1. indium gallium oxide (amorphous, 1 In per 1 Ga), O atom (bonded to 2 In and 1 Ga at 1.83 to 2.16 Å), melt-quench model no. 2, without defects: r2SCAN with semicore states (remark: such values missed their lab check; a learned potential made the glass) quadrupole coupling C_Q of ¹⁷O -2.66 MHz
2. isolated neutral H–Nb atom pair, lowest state identified, atoms colliding head-on, vs. initial relative kinetic energy: scalar-relativistic CCSD(T) (remark: not checked against measurements) distance of closest approach (at 1000 eV) 0.1829 Å, distance of closest approach (at 3000 eV) 0.0973 Å
3. gas-phase reaction Li(OMe) → LiH + HCHO: transition-state theory on PBE0-D3(BJ) (remark: not checked against measurements; the saddle lies below the separated products) log10 of the high-pressure rate constant in s⁻¹ (200 °C) -9.0, log10 of the high-pressure rate constant in s⁻¹ (300 °C) -4.4, log10 of the high-pressure rate constant in s⁻¹ (400 °C) -1.2
4. bare TiN(100) surface, reaction [C4H9S]* + WCl5 → Cl* + [C4H9S]WCl4 at a full inhibitor layer of butanethiol (bound by BuSH → C4H9S* + ½ H2; 5.6 per nm²), 1.78 nm² surface unit cell, gas-phase pressure of 10 Pa: transition-state theory on optB88-vdW//r2SCAN+rVV10 (remark: not checked against measurements; from a constrained structure, not a true saddle; in the adsorbed product the ligand only bridges to the surface; other bonds change too; the reference layer relaxed to a lower form; the top may be a constrained point on the way into the layer; with estimated vibrations) log10 of the net rate per site in s⁻¹, ignoring competing reactions (250 °C) -22.1, log10 of the net rate per site in s⁻¹, ignoring competing reactions (400 °C) -17.4, log10 of the net rate per site in s⁻¹, ignoring competing reactions (550 °C) -14.4
5. Ti-doped tetragonal HfO₂ (P42/nmc) with 12.5% of the cation sites substituted, in-plane lattice fixed to the polar phase's (111) plane at -2% biaxial strain, most stable orientation of this phase, one Hf₂₈Ti₄O₆₄ special quasirandom structure: HSE06 on r2SCAN+rVV10 geometries (remark: not checked against measurements; the tetragonal cell is distorted, and is tetragonal only on average; the atoms moved further after the cell was relaxed, which leaves some stress) calculated band gap (counting any defect levels) 4.7 eV
6. quartz (silica) [P3₂21], B-Mg pair (B_{Si}–Mg_{Si}), defect charge 0, C1 point symmetry: HSE06 at r2SCAN's lattice mean distance from B to 3 O neighbours (for the defect's B) 1.361 Å, bond length O-O (at the defect) 1.316 Å
7. CH₃C(O)CHCCH₂(ads) → CH₃C(O)CHCCH(ads) + H(ads) on the Mo(321) surface: harmonic transition-state theory on rev-vdW-DF2 (remark: this method missed its lab check on barriers) log10 of the forward rate constant in s⁻¹ (200 °C) 9.7, log10 of the forward rate constant in s⁻¹ (300 °C) 10.3, log10 of the forward rate constant in s⁻¹ (400 °C) 10.8, log10 of the backward rate constant in s⁻¹ (300 °C, per site at unit coverages) 2.0, log10 of the reaction probability per collision from the gas (300 °C) 0.0
8. lanthanum-doped wurtzite GaN (8.33% of cation sites), (0001) film biaxially strained by +1%, one Ga₄₄La₄N₄₈ SQS, P reversal in 48 f.u., lowest path found, path unconstrained: LDA (remark: not checked against measurements) switching barrier 86.4 meV per formula unit
9. RuAl(100) surface reaction AlH₂(N(CH₃)₂) → AlH₂ + N(CH₃)₂ (Al termination, all species adsorbed): rev-vdW-DF2 (remark: this method missed its lab check) activation barrier from the adsorbed reactant 1.11 eV, energy of the transition state relative to the gas-phase reactant -1.61 eV
10. amorphous InGaZnO_x (In/Ga/Zn molar ratio 5/1/3), O atom (bonded to 3 In; to 3 In and 1 Ga without the defect; 3.22 Å from the defect) at an O vacancy holding two H (charge +2; as one H on metal and a hydroxyl; the missing O was bonded to 3 In and 1 Zn; nearest metals In at 2.1 Å, In at 2.1 Å, In at 2.6 Å, Zn at 2.7 Å and In at 3.6 Å): r²SCAN (remark: not checked against measurements; a learned potential made the glass; includes a lasting rearrangement of the glass; without the cell's charged background, about 0.2 eV higher per unit of positive charge; with the core hole its sign may differ) initial-state O 1s binding-energy shift (relative to its element's mean in the defect-free film) 0.04 eV, initial-state O 1s binding-energy shift (relative to the same atom without the defect) 0.07 eV
11. otherwise clean pseudomorphic Si₀.₅Ge₀.₅(001)-2×1 on Si (−2.0% in-plane strain), reaction H* + H* → H2(g) (recombinative desorption) at the two atoms of one dimer (Si-H and Si-H), surface cell area 2.36 nm²: HSE06-D3(BJ)//r2SCAN+rVV10 (remark: r2SCAN+rVV10 missed its lab check on barriers; one random arrangement of the alloy) activation barrier 2.42 eV, reverse barrier (from the adsorbed products) 0.57 eV
12. Co (cobalt) [P6₃/mmc], (0001) cleavage through a layer of substitutional Ni on Co sites, Γ_Ni = 4.78 nm⁻² (1 per 4 primitive 2D cells), cell charge q = 0, cleavage between atomic planes spaced by 1.98 Å, pre-cleavage state with Ni in the host: GGA-PBEsol Bader charge of Ni -0.14 e, shortest Ni-Co distance 2.442 Å, magnetic moment of Ni 0.75 μB, expansion normal to the sheet 0.01 Å
13. TiSi₂ (titanium disilicide) [Cmcm], V_Ti-V_Si divacancy: GGA-PBEsol (remark: not checked against measurements) binding energy (positive if they attract) (Si vacancy and Ti vacancy) -0.20 eV
14. YRh₅ [P6/mmm], r2SCAN-optimized geometry: HSE06 mean Fermi velocity 6.11 ×10⁵ m/s
15. m-hafnium oxide, Cr dopant on a Hf site, total magnetic moment 1 μB for q = +1 and 2 μB for q = 0: r²SCAN (remark: from an extrapolated curve; such barriers missed their lab check, and real ones can be far lower) classical capture barrier from the configuration-coordinate curves (electron capture at charge +1) 2.43 eV
16. the aqueous cleavage of the Si-O bond of SiF3-OB(OH)2 (a cluster model of borosilicate glass) by HF2⁻, 3 further explicit waters, etchant at 1 mol/L, associative path: LC-ωPBE-D3(BJ)/SMD//B3LYP-D4 (remark: this method missed its lab check; the change with temperature is unreliable) log10 of the Eyring rate per bond in s⁻¹ (80 °C, 1 mol/L of etchant) 8.1
17. HF* on Ru(0001): rev-vdW-DF2 F-H bond length within the adsorbate 0.95 Å
18. Te-substitutional Mo in freestanding ML 2H-MoTe₂: dielectric-dependent range-separated hybrid r2SCAN (remark: the defect holds the carrier little better than the perfect sheet does; such values missed their lab check) transition level above valence band (-1/-2) 2.05 eV, transition level below conduction band (-1/-2) -0.14 eV, transition level relative to the vacuum level (-1/-2) -3.35 eV
19. additional ruthenium atom in the amorphous LaAlO₃ matrix, q = -1, E_F = E_g/2 above the VBM, average of the lowest-energy sites of all cells: PBEsol on r2SCAN geometries (remark: not checked against measurements; a learned potential made the glass) solution energy (against bulk Ru) 4.64 eV, solution energy (against a free Ru atom) -3.13 eV
20. wurtzite GaN doped with Sc (41.7% of all cation sites), with the dopants filling adjacent c-planes in sequence, Ga₂₈Sc₂₀N₄₈ supercell, cell shape and volume relaxed to zero stress: r2SCAN+rVV10 mean Bader charge of Sc 1.86 e, mean Bader charge of Ga 1.64 e, mean Bader charge of N -1.73 e
21. GaP (gallium phosphide), C dopant on a Ga site, charge state +1: r²SCAN displacement of C from the lattice site 0.00 Å
22. bare W(110), reaction C4H7O* → C3H7* + CO* at a full inhibitor layer of butanoic acid (bound by nPrCOOH → C4H7O* + O* + ½ H2; 4.0 per nm²), 1.48 nm² cell: RPBE//r2SCAN+rVV10 (remark: r2SCAN+rVV10 missed its lab check on layers' densities and losses) activation barrier 1.95 eV
23. Σ5 (430)/(100)[001] asymmetric tilt grain boundary in diamond-cubic Ge: r²SCAN (remark: not checked against measurements) grain boundary energy 0.351 J/m², excess volume per area 0.10 Å
24. metal-to-metal interface of fcc Rh(111) with an interfacial S dose of 7.1 × 10¹⁴ at/cm², order bottom → top, close-packed rows parallel, leads in twin relation: r²SCAN (remark: this method missed its lab check; an idealized interface; the parted faces rebuild; it has moments that may be an artifact) work of separation (at the weakest cut) 2.45 J/m²
25. electron-induced loss of a singly charged bromine cation from gas-phase COBr₂ leaving neutral COBr and 2 free electrons: PBE0-D3(BJ)//ωB97X-D3(BJ) (remark: not checked against measurements) thermochemical threshold energy at 0 K 14.25 eV
26. pristine Cu(111), surface Cu atom (bonded to 9 Cu, and to I of the adsorbate; level with the adsorbate-free surface's top heavy atom; one of 6 alike) beside intact adsorbed ZrI4, coverage = 1.14/nm2: PBEsol ΔSCF on r2SCAN+rVV10 geometries (remark: its lab check passed, but had no case like this) core-level Cu 2p3/2 binding energy (from the Fermi level, calibrated to one measured line) 932.69 eV, core-level Cu 2p3/2 binding-energy shift (relative to the substrate's own line) -0.12 eV
27. C [Fd-3m], interstitial F, neutral, 1 unpaired electron: PBEsol (partly with r2SCAN force constants) + T-matrix and Boltzmann transport (remark: the same calculation in r2SCAN missed its lab check; leaves out scattering by the defect's spin or reorientation; from a small supercell, whose images affect the defect strongly; rough, as an atom is too loosely held to be harmonic) threshold defect concentration (lowering the lattice thermal conductivity at 300 K by 10%) 3.7e+18 cm⁻³, threshold defect concentration (lowering the lattice thermal conductivity at 300 K by 50%) 4.7e+19 cm⁻³
28. wurtzite ZnO [P63mc], vacancy of Zn next to interstitial H, in its lowest form at each charge: HSEsol (remark: not checked against measurements) relaxation volume (charge 0) 0.8 Å³, slope of the formation energy with tensile biaxial strain in the (001) plane (charge 0) -8 meV/%, slope of the formation energy with tensile strain under uniaxial stress along [100] (charge 0, minimum over orientations) -13 meV/%, slope of the formation energy with tensile strain under uniaxial stress along [100] (charge 0, maximum over orientations) 6 meV/%
29. organosilicate glass (SiCOH) with CH3/Si = 1/3 (Si₃₀C₁₀O₅₅H₃₀ model), reaction Si-O + NH3 → Si-NH2 + H-O of one molecule with one Si-O bond, at the saddle point for breaking one 1.62 Å bond between the attacked Si (bonded to 4 O) and the leaving O (bonded to 2 Si, bond angle 122°), selected for its low transition state: r2SCAN+rVV10 (remark: the glass is a bond-switching model) imaginary wavenumber with the rest of the glass held still 754 cm-1, distance from the attacked Si to the leaving O 2.04 Å, distance from the attacked Si to the molecule's N 1.82 Å, distance from the molecule's N to the transferred H 1.37 Å, distance from the leaving O to the transferred H 1.13 Å
30. delta-Ni₃Sb, top-surface normal (111), J ∥ [101̄], single crystal, p = 0, b > a setting: r2SCAN + a Boltzmann size-effect model (remark: not checked against measurements; its bulk resistivity comes from a calculation that missed its lab check) thin-film resistivity at 295 K (5 nm thick) 18.2 μΩ cm, thin-film resistivity at 295 K (10 nm thick) 14.2 μΩ cm, thin-film resistivity at 295 K (20 nm thick) 12.1 μΩ cm
31. (100) surface of β-ZrF₄, reaction Zr* + 4 F* + 2 CH4(g) → Zr vacancy + ZrF2(CH3)2(g) + 2 HF(g) at a top Zr atom (originally bonded to 6 F), surface unit cell of 1.54 nm²: r2SCAN+rVV10 (remark: this method missed its lab check on which materials etch) overall reaction energy per atom removed 8.32 eV
32. Si (silicon), interstitial Nb, total magnetic moment 1 μB for q = 0 and 0 μB for q = -1: HSE06 (remark: such barriers missed their lab check, and real ones can be far lower) classical capture barrier from the configuration-coordinate curves (electron capture at charge 0) 0.05 eV, Marcus capture barrier (electron capture at charge 0) 0.04 eV